First-principles data

According to optB88-vdW//rev-vdW-DF2, monoclinic CuAl (100) in C2/m (outer planes as cut: Cu/AlCu/Cu/Al at depths of 0.0/1.1/2.2/2.3 Å, axes: 12.1 × 4.1 × 6.9 Å) (remark: not checked against measurements) has a specific surface energy (at mid-range chemical potentials) of 1.93 J m⁻². At the HSE06 on r2SCAN+rVV10 geometries level, a freestanding (001)-oriented tetragonal ZrO2 (P42/nmc) thin film with a thickness of 6 cation layers (Miller indices referred to a 3.6 × 3.6 × 5.2 Å cell, 2 NH3 adsorbed per 26 Å² surface cell on each side) (remark: not checked against measurements; it may have no barrier to the lower form; only metastable) shows a specific surface energy (mean of both faces, relative to the crystal and free NH3 at 0 K) of 0.47 J m⁻², an energy measured from the monoclinic (P21/c) bulk and a reservoir of free NH3 at 0 K of 222.3 meV per cation and a ΔE per adsorbed NH3 with respect to the clean film (negative when adsorption is favored) of -0.646 eV. At the LDA on r2SCAN+rVV10 geometries level, a free-standing HfO2 slab (parent phase: non-polar orthorhombic Pbcn, orientation: (011), cation layers: 5) (indices in the a, b, c = 4.9, 5.7, 5.2 Å setting, adsorbate-free) (remark: not checked against measurements; it may have no barrier to the lower form; only metastable) shows a specific surface energy (mean of both faces) of 1.99 J m⁻², an energy with respect to the bulk monoclinic (P21/c) phase of 1124.8 meV per cation and an absolute difference in E_vac between the top and bottom surfaces of 0.01 eV. At the PBEsol on r2SCAN+rVV10 geometries level, a free-standing (10-10) film of 6 cation layers cut from wurtzite (P63mc) GaN (2×1 cell, with 2 HCl taken up on each face per 33 Å² cell) (remark: not checked against measurements) shows a specific surface energy (mean of both faces, relative to the crystal and free HCl at 0 K) of -0.88 J m⁻², an E − E(bulk P63mc wurtzite + free HCl) at 0 K of -151.5 meV per cation and a ΔE per adsorbed HCl with respect to the clean film (negative when adsorption is favored) of -2.735 eV. According to r2SCAN on r2SCAN+rVV10 geometries, a free-standing (100) film of 6 cation layers cut from rutile (P42/mnm) TiO2 (2×2 cell, with 3 H2O taken up on each face per 54 Å² cell) (remark: the same calculation in r2SCAN+rVV10 missed its lab check) has a specific surface energy (mean of both faces, relative to the crystal and free H2O at 0 K) of -0.05 J m⁻² and a ΔE per adsorbed H2O with respect to the clean film (negative when adsorption is favored) of -1.090 eV. According to RPBE on rescaled PBEsol geometries, moly disilicide (530) (C11b structure, unreconstructed, vicinal to (110)) (remark: not checked against measurements) has a specific surface energy of 2.18 J m⁻². According to r2SCAN on r2SCAN+rVV10 geometries, a substrate-free alpha-Ga2O3 film (R-3c corundum) with (11-20) orientation and 6 layers of cations (indices in the a, b, c = 5.0, 5.0, 13.4 Å setting, adsorbate-free) (remark: not checked against measurements) has a specific surface energy (mean of both faces) of 1.63 J m⁻², an energy relative to the bulk β (C2/m) phase of 355.9 meV per cation, an energy of the crystal that it was cut from relative to the bulk β (C2/m) phase of 28.6 meV per cation and an absolute difference in E_vac between the top and bottom surfaces of 0.00 eV. According to RPBE on rescaled PBEsol geometries, the (301) surface of NiAl in Pm-3m (unreconstructed, vicinal to Al-ended (100), second lowest-energy edge termination in PBEsol at midway chemical potentials, whose least coordinated atom is Al with 6 neighbours, with 0.5 more Al atoms per period than the crystal and its terraces would have) (remark: not checked against measurements; may include a rearrangement that the flat terrace's cell can't make) has a specific surface energy (chemical potentials midway between the pure elements' limits) of 2.09 J m⁻².